At the CHGNet 0.3.0 (machine-learned potential) level, the Na-Rh compound Na2Rh (Fm-3m) (under an applied pressure of 1 GPa) (remark: without LO-TO splitting) shows a highest Γ-point phonon frequency of 174 cm⁻¹. According to HSE06, MoPd3 (P63/mmc) has a volume per atom of 14.7 Å^3/atom. According to r²SCAN-L, MoHf2S6 (R-3) has a mean density of states in a window of roughly ±0.2 eV centred on E_F of 0.402 states/eV per atom, a spin polarisation in the vicinity of the Fermi level of 99.74 % and a largest local spin magnetic moment μ_spin of 1.672 μB. According to PBEsol, the Co-Pd compound Co4Pd (C2/m) has a magnetic moment per atom of 1.41 μB per atom.